When a Li substitutional on Ga next to a Be substitutional on Ga in beta-gallium oxide (charge -2, spin 1/2, on the Ga site with 4 O at a mean 1.84 Å and the Ga site with 6 O at a mean 2.00 Å, about C1 symmetry, nucleus: Ga with 4 O at 1.82 to 1.88 Å, 1.88 Å from the atom with the most spin) is calculated with r2SCAN on HSE06 geometries, the nuclear quadrupole coupling constant (NQCC) of gallium-69 is 24.0 MHz and the Voronoi spin population of the atom is -0.008 electrons.

When RhAl (CsCl prototype), Σ3 (112)[1-10] symmetric tilt grain boundary, Cl on Al site (1 solute atom per 0.87 nm²) is calculated with DFT (PBEsol) (remark: not checked against measurements), the minimum segregation energy over all sites, relative to a substitutional site in bulk RhAl (negative if bound) is -0.65 eV.

We ran DFT (PBEsol) on the band of the antisymmetric Hf-N stretch of N bonded to two C and Hf (mixed with the rock of CH3 bonded to C; skeletal bend at N bonded to two C and Hf; one mode per cell) at the reacting site after the step Si-H* + Hf(NEt2)4 → Si-Hf(NEt2)3* + HNEt2 on H-saturated Si(100)-2×1 (two H per dimer, one on each Si) (cell area 1.2 nm²) (remark: the product may have lower forms) and found that its ν̃_harm is 426 cm-1.

We ran HSE06 on r2SCAN geometries on an In atom (bonded to 5 O; 3.10 Å from the defect) at interstitial H (charge -1; as H on metal; nearest metals Ga at 1.7 Å, Zn at 2.2 Å, In at 2.2 Å, Zn at 2.8 Å and In at 3.1 Å) in amorphous In-Ga-Zn-O (In:Ga:Zn = 1:1:2) (remark: such values missed their lab check, which had only other elements; a learned potential made the glass; usually not the lowest form at this charge; the sign means little, as η is near 1) and found that its QCC C_Q for In-115 is -208 MHz.

When the N vacancy next to a Li substitutional on Ga in GaN (gallium nitride) (q = +1) is calculated with DFT (r2SCAN), the q_Bader(Ga) for one atom 3.9 Å from the defect center is 1.61 e, the N Bader charge (mean of 2 atoms, 3.9 Å from defect centre) is -1.60 e and the N Bader charge (mean of 2 atoms, 4.2 Å from defect centre) is -1.59 e.

When a shorted capacitor of polar (Pca21) HfO2 (001) between W(110) electrodes (8 cation planes thick, bcc W strained to fit the film, abrupt single-domain model, polarization counted from cubic fluorite, with 1/2 O removed and 1/2 N added for each outermost cation at its top interface, at the top electrode) is calculated with TASK on r2SCAN+rVV10 geometries (remark: the same calculation in r2SCAN+rVV10 missed its lab check; includes any change in the interface's bonding), the Φ_n(P away from electrode) − Φ_n(P toward electrode) is 0.50 eV.

When the aqueous cleavage of the Si-F bond of Si(OSiH3)3-F (a cluster model of fluorinated SiO2) by H3PO4 (3 additional explicit water molecules, 1 M etchant, associative mechanism) is calculated with LC-ωPBE-D3(BJ)/SMD//B3LYP-D4 (remark: this method missed its lab check), the G(adduct intermediate) − G(separated reactants) at 25 °C is 35.9 kJ mol⁻¹.

When a F substitutional on O next to a F substitutional on O in alpha-quartz germanium dioxide (charge -1, spin 1/2, about C1 symmetry, nucleus: O with 2 Ge at 1.72 to 1.82 Å, 4.06 Å from the atom with the most spin) is calculated with hybrid DFT (HSE06) (remark: this charge is never the stable one), the l = 1 component of the spin population in the atom's PAW sphere is 0.057 electrons.

When an In atom (bonded to 6 O; 3.87 Å from the defect) at an O vacancy (charge 0; the missing O was bonded to 1 In and 2 Zn; nearest metals Zn at 1.7 Å, Zn at 1.8 Å, In at 1.8 Å, In at 3.2 Å and Ga at 3.5 Å) in amorphous In-Ga-Zn-O (In:Ga:Zn = 3:1:2) is calculated with DFT (r2SCAN) (remark: not checked against measurements; a learned potential made the glass; with the core hole its sign may differ), the ΔE_B(In 1s, initial state) with respect to the pristine-film In average is 0.18 eV and the defect-induced initial-state shift in the In 1s binding energy of the same atom is -0.04 eV.

When an O atom (bonded to 3 In; 3.53 Å from the defect) at interstitial H (charge -1; as H on metal; nearest metals Zn at 1.6 Å, In at 2.0 Å, In at 3.3 Å, In at 3.3 Å and Zn at 3.4 Å) in amorphous In-Ga-Zn-O (In:Ga:Zn = 5:1:6) is calculated with DFT (r2SCAN) (remark: such values missed their lab check; a learned potential made the glass; usually not the lowest form at this charge), the ¹⁷O NMR quadrupolar coupling parameter C_Q is 5.24 MHz and the η_Q is 0.20.

We ran a mean-field microkinetic model on rev-vdW-DF2 (worse than guessing on published processes) on thermal ALD of Ni2Al3 on Al-terminated Ni2Al3(10-11) from Ni(CH2CHCH2)2, then AlI3, then H2 (doses: 10 Pa for 2 s then 100 Pa for 10 s then 100 Pa for 10 s, with 5 s purges) (remark: this model missed its lab check; growth from the precursor alone may be false; the precursor already loosens a ligand as it lands; the model has no sink for the precursor's carbon, so any that stays limits growth; saturation is unsure, as dense layers rebuild the surface; no growth of Ni2Al3, with solid C favoured; that may be false, as this functional puts deposition too far uphill; not yet steady) and found that its net Al atom uptake per ALD cycle at 200 °C is 0.00 atoms/nm², its net Ni atom uptake per ALD cycle at 200 °C is 0.022 atoms/nm², its net Al atom uptake per ALD cycle at 300 °C is 0.0084 atoms/nm² and its net Ni atom uptake per ALD cycle at 300 °C is 0.044 atoms/nm².

We ran TASK on H_i near the Al2SiO5/GaN(0001) interface (z = 0.3 Å into the GaN from interface 2, GaN N face (000-1) against Al2SiO5, coordination 1 N (q = +1) and 1 Si (q = -1)) (remark: one site in one model; one charge is only metastable; the H stays a proton, with its electrons on the stack's own atoms; the same calculation in HSE06 missed its lab check) and found that its thermodynamic charge transition level ε(+1/0) referenced to the GaN valence band maximum is 3.61 eV.

When V-doped β-Ga2O3 (C2/m, 8.33% of Ga sites substituted, 3.2×10²¹ cm⁻³) (periodic supercell, dopant charge state q = 0, site next to 6 O, undoped r2SCAN cell parameters, SOC not included) is calculated with HSE06 on r2SCAN geometries (remark: not checked against measurements), the centre energy of the second-lowest minority-spin V d band in the conduction band relative to E_v is 7.30 eV, the energy of the bottom of the second-lowest minority-spin vanadium d level in the conduction band above the valence-band maximum is 6.76 eV, the E_top − E_VBM of the second-lowest minority-spin V d-derived level in the conduction band is 8.09 eV, the occupied fraction of the second-lowest minority-spin V d-like level in the CB is 0.0 % and the share of the second-lowest minority-spin V d level in the conduction band residing on V is 65 %.

We ran hybrid DFT (HSE06) on a Ca substitutional on Al next to a C substitutional on Al in α-alumina (R-3c) (charge -3, spin 1/2, about C1 symmetry, nucleus: Al with 6 O at 1.81 to 2.04 Å, 2.78 Å from the atom with the most spin) (remark: the isotropic part lacks core polarization) and found that its isotropic component of the aluminum-27 hyperfine interaction is 40.1 MHz and its axial part b of the aluminum-27 hyperfine interaction (A∥ = A_iso + 2b) is 2.91 MHz.

When the surface reaction Si3H8_ad → SiH3SiH2SiH2_ad + H_ad on Si-terminated TaSi2(10-12) in the presence of 9.2 coadsorbed Cl per nm² (surface cell area 1.53 nm²) is calculated with rev-vdW-DF2 (remark: the layer has a lower arrangement that the search missed; the surface itself rearranges; the layer rearranges into a higher form than its reference, and a lower one may exist; may include a further rebuilding of the surface; the layer is metastable; getting through the layer probably has a higher barrier), the Si-H bond length in the transition state (breaking bond) is 1.97 Å, the modulus of the imaginary harmonic frequency of the transition structure on a rigid slab is 319 cm-1, the net charge on the adsorbate at the saddle point (Bader partitioning) is -0.39 e and the ZPE correction to the forward barrier is -0.05 eV.

When perovskite-phase BaTiO3 with Nd occupying 3 of the Ba sites and Al occupying 3 of the Ti sites in 8 formula units (one SQS supercell relaxed to zero stress, P1 symmetry) is calculated with HSE06 on r2SCAN+rVV10 geometries (remark: not checked against measurements; 4f levels left out), the theoretical bandgap energy is 3.3 eV.